Computed values

Formula	Space group	System	Functional	Remark	Result	observed
Cu2O	Pn-3m	(111) surface, 7.3 Å film	PBEsol+U	doubtful: it includes the strain energy of another functional's geometry	surface energy γ 0.9 J m-2	-
Li6ZnO4	P42/nmc	neutral H interstitial, 44-atom cell	PBE+D3(BJ)	-	calculated widest band gap in the vicinity of the Fermi level 2.804 eV; calculated energy gap between occupied and unoccupied states 0.178 eV	-
1T-hafnium disulfide	-	freestanding sheet, 1-layer	optB88-vdW	-	cleavage energy Ecl 0.4 J m-2	-
C1 Hf2 N1	P3̄m1	(101̄0) surface, 5.5 Å slab	PET-MAD-S 1.6 (machine-learned potential)	-	surface energy γ 2.8 J m-2	-
Bi1 Cu3 Sn2	P3̄m1	-	DFT-PBE	-	a-axis lattice constant 4.274 Å; c lattice constant 15.39 Å	-
S2 Se4 Sn3	Cm	freestanding sheet, 2L	HSE06@PBE	doubtful	E_vac − E_VBM 6.6 eV	-
Cu5 Ni1	Cmmm	(010) surface, 21.2 Å slab	DFT-PBEsol	-	work function φ 4.8 eV	-
Ag1 B1 P2 S6	C2	freestanding sheet, 3L	DFT-PBEsol	-	electron affinity χ 4.7 eV	-
ordered Hg₀.₅Zn₀.₅S₀.₅Se₀.₅	P3m1	-	DFT-PBEsol	-	a-axis lattice constant 4.023 Å; c lattice constant 6.786 Å; crystallographic density Dx 6.580 g/cm³; average nearest-neighbor distance ⟨dNN⟩ 2.441 Å; separation of the closest pair of atoms 2.410 Å	-
wurtzite AlSb	P63mc	(11-20) surface, 8.7 Å film	DFT-r2SCAN	doubtful: it includes the strain energy of another functional's geometry	surface energy γ 0.6 J m-2	-
Cd2 I1 P1	P3m1	(112̄0) surface, 4.3 Å slab	DFT-r2SCAN	-	average nearest-neighbor distance ⟨dNN⟩ 2.554 Å; slab thickness between the outermost nuclei 3.013 Å; separation of the closest pair of atoms 2.448 Å	-
Al2 In1 N6 Sc3	Cm	-	PET-MAD-S 1.6+D3(BJ) (machine-learned potential)	-	bulk elastic modulus 189 GPa	-
Mo1 Se2 Te4 W2	-	freestanding sheet	DFT-PBEsol	-	harmonic mean of the directional hole effective masses 0.515 m₀	-
Ta2VN3	P-62m	(10-11) surface, 4.8 Å film	DFT-PBEsol	-	surface energy γ 2.6 J m-2	-
zinc-blende SiGe	F-43m	(110) surface, 9.9 Å film, hydrogen-capped	LAK	-	electron affinity χ 3.1 eV	-
C1 Mo1 N1 Ti1	P3m1	W replacing Mo (W_Mo), site fraction 1/9	DFT-r2SCAN	doubtful: the cells may differ in a second way, such as a distortion that only some of them made, so their differences needn't come from the stated change	ΔE_sub 0.1 eV	-
nickel monosilicide (NiSi)	-	(001) thin film, about 8 Å thick, with platinum in place of the outermost nickel	DFT-PBE	-	work function φ 4.7 eV	-
ordered Cs₀.₅Rb₀.₅O	Imm2	-	HSE06@PBE	-	calculated Eg^dir 3.535 eV	-
Ca1 Ga4	C2/m	-	DFT-PBE	-	DOS within ~0.4 eV of EF 0.236 states/eV per atom	-
ZrSeTe	P-6m2	-	PBE+D3(BJ)	-	DOS within ~0.4 eV of EF 0.523 states/eV per atom	-
ZrO2	Pnma	(010) surface, 5.1 Å film	AM05	-	electron affinity χ 2.0 eV	ZrO2 (phase not stated): electron affinity = 2.5 eV
ordered Hf₀.₅Zr₀.₅N	P6̄m2	vanadium replacing Zr, site fraction 1/9	DFT-r2SCAN	-	DOS within ~0.4 eV of EF 0.274 states/eV per atom	-
HfSc3N4	Pm-3m	O substituting for N (next to 2 Hf and 4 Sc), 1 in 16	DFT-r2SCAN	-	ΔE_sub -2.0 eV	-
ordered Hg₀.₂₅Mg₀.₁₂₅Zn₀.₆₂₅S₀.₅Te₀.₅	P1	-	MACE-MPA-0+D3(BJ) (machine-learned potential)	-	volume per atom 26 A^3/atom	-
C6 Ta5 Zr1	P3̄m1	neutral Ta vacancy (V_Ta) (site 1 of 3), 36-atom supercell, elemental reference states	MACE-MPA-0 (machine-learned potential)	-	formation energy E_f 4.1 eV	-
ordered MgS₀.₇₅Te₀.₂₅	Amm2	-	DFT (LDA)	-	formation energy from the elements -1.2 eV per atom	-
GeSi2N4	Pm	neutral N vacancy (site 6 of 8), 28-atom cell	DFT-PBEsol	-	average outward relaxation of the first-neighbor shell around the defect -0.021 Å; maximum displacement of a host atom from its unrelaxed position 0.056 Å	-
Al4 Mg1	C2/m	(001) surface, 6.2 Å slab	AM05	-	work function φ 4.0 eV	-
ordered Mg₀.₇₅Zn₀.₂₅Sn₀.₅Si₀.₅N₂	C2	-	DFT-PBE	-	CBM effective mass 0.23 m₀	-
diyttrium carbide (Y₂C)	-	(112̄0) thin film, thickness ≈ 7 Å	DFT-HSE06	doubtful: this k-mesh is coarse for a metal	work function φ 2.7 eV	-
ordered GeS₀.₂₅Se₀.₇₅	Pm	Bi replacing Se (Bi_Se) (site 3 of 3), 8.33% Bi doping	rev-vdW-DF2	-	a-axis lattice constant 4.394 Å; unit-cell edge length b 3.843 Å; c lattice constant 10.98 Å; average distance from the impurity site to the 3 nearest atoms 2.826 Å; volumetric strain based on volume per atom 1.484 %	-
Al1 Au1 Ga1	F4̄3m	-	DFT-PBEsol	-	DOS within ~0.2 eV of EF 0.293 states/eV per atom; average vF 11.46 10⁵ m/s; G_VRH 29.01 GPa; E_Hill 79.77 GPa; second-order elastic constant C11 130.1 GPa; second-order elastic constant C12 94.44 GPa	-